zinc blende gallium monoarsenide (#216), (S_As + Zn_Ga) complex, lowest-energy structure taken separately for each charge
functional: HSE06 hybrid DFT
triply degenerate eigenvalue of the elastic dipole tensor (q = 0, > 0 for dilatation of the crystal): -2.0 eV

zinc-blende CdTe (F-43m), Cl on Te's site, in its lowest form at each charge
functional: DD-r2SCAN
remark: not checked against measurements
principal value of the isotropic elastic dipole tensor, P, for q = +1 and E_F = E_VBM (positive = expansive): -0.4 eV

zinc-blende GaP (F-43m), interstitial Be, in the lowest form on its migration path
functional: r2SCAN meta-GGA
remark: not checked against measurements
principal value of the isotropic elastic dipole tensor, P, for q = +2 and E_F = E_VBM (positive = expansive): 5.3 eV

gallium(III) antimonide-I, Sb_Ga defect, lowest-energy structure taken separately for each charge
functional: HSE06 hybrid DFT
remark: not checked against measurements
triply degenerate eigenvalue of the elastic dipole tensor (q = 0, > 0 for dilatation of the crystal): 8.1 eV

sphalerite zinc monoselenide, Li_Zn defect, lowest-energy structure taken separately for each charge
functional: DD-r2SCAN
remark: not checked against measurements
principal value of the isotropic elastic dipole tensor, P, for q = -1 and E_F = E_VBM (positive = expansive): -0.4 eV

Co (Fm-3m), Pt on Co's site
functional: DFT (PBEsol)
remark: the same calculation in RPBE missed its lab check
one third of the trace of the isotropic elastic dipole tensor, Tr(P)/3 (positive if the defect expands the lattice): 8.4 eV

cubic aluminium arsenide, Cu_Al defect, lowest-energy structure taken separately for each charge
functional: DD-r2SCAN
remark: not checked against measurements
principal value of the isotropic elastic dipole tensor, P, for q = -2 and E_F = E_VBM (positive = expansive): -0.8 eV

cubic zinc(II) sulfide, Sc_Zn defect, lowest-energy structure taken separately for each charge
functional: DD-r2SCAN
remark: not checked against measurements
principal value of the isotropic elastic dipole tensor, P, for q = +1 and E_F = E_VBM (positive = expansive): 6.6 eV

rock salt tantalum(IV) carbide (#225), Ru_Ta defect
functional: r2SCAN meta-GGA
remark: not checked against measurements
one third of the trace of the isotropic elastic dipole tensor, Tr(P)/3 (positive if the defect expands the lattice): -3.1 eV

cubic indium monophosphide (#216), Ga_P defect, lowest-energy structure taken separately for each charge
functional: r2SCAN meta-GGA
remark: the same atoms are lower as another defect; the spin is unsure
principal value of the isotropic elastic dipole tensor, P, for q = +1 and E_F = E_VBM (positive = expansive): 4.9 eV

zinc-blende SiGe (F-43m), Fe on Si's site, an ordered alloy, in its lowest form at each charge
functional: DD-r2SCAN
remark: not checked against measurements
principal value of the isotropic elastic dipole tensor, P, for q = -1 and E_F = E_VBM (positive = expansive): 1.8 eV